Simulation summary

According to r²SCAN, cleavage along the (10-11) plane of hexagonal titanium (P6_3/mmc) (fracture between adjacent planes of atoms initially 1.86 Å apart) (remark: in r2SCAN the structure is unstable, or nearly so, even before it's strained; r2SCAN probably overstates the clean faces' magnetism) has a traction (at a rigid opening of 0.15 Å) of 9.70 GPa, a traction (at a rigid opening of 0.3 Å) of 15.3 GPa, a traction (at a rigid opening of 0.45 Å) of 14.5 GPa, a traction (at a rigid opening of 0.6 Å) of 16.1 GPa, a traction (at a rigid opening of 0.8 Å) of 18.2 GPa and a traction (at a rigid opening of 1.05 Å) of 18.9 GPa.
According to r²SCAN, brittle cleavage along a (111) sheet of Zr solutes occupying Rh lattice sites in cubic elemental rhodium (Fm-3m) (Γ_Zr = 4.0 nm⁻² (1 per 4 primitive 2D cells), cell charge q = 0, cleaved between atomic planes spaced by 2.19 Å) (remark: r2SCAN probably overstates the clean faces' magnetism) has a traction (at a rigid opening of 0.25 Å) of 27.0 GPa, a traction (at a rigid opening of 0.45 Å) of 32.4 GPa, a traction (at a rigid opening of 0.5 Å) of 32.6 GPa, a traction (at a rigid opening of 0.65 Å) of 31.4 GPa, a traction (at a rigid opening of 0.9 Å) of 26.6 GPa and a traction (at a rigid opening of 1.4 Å) of 15.8 GPa.
At the r²SCAN level, cleavage along the (111) plane of cubic lead monosulfide (Fm-3m) (fracture surfaces ending in Pb and S layers respectively, originally 1.73 Å apart) shows a traction (at a rigid opening of 1.05 Å) of 15.9 GPa, a traction (at a rigid opening of 1.4 Å) of 12.7 GPa, a traction (at a rigid opening of 1.9 Å) of 7.36 GPa, a traction (at a rigid opening of 2.6 Å) of 3.24 GPa and a traction (at a rigid opening of 3.6 Å) of 1.16 GPa.
According to GGA-PBEsol, cleavage along a (0001) plane decorated with B interstitials in hexagonal cobalt metal (P6_3/mmc) (Γ_B = 4.78 nm⁻² (1 per 4 primitive 2D cells), cell charge q = 0, cleaved between atomic planes spaced by 1.98 Å) has a traction (at a rigid opening of 0.25 Å) of 28.1 GPa, a traction (at a rigid opening of 0.45 Å) of 36.7 GPa, a traction (at a rigid opening of 0.58 Å) of 37.9 GPa, a traction (at a rigid opening of 0.65 Å) of 37.7 GPa, a traction (at a rigid opening of 0.9 Å) of 33.3 GPa and a traction (at a rigid opening of 1.4 Å) of 19.8 GPa.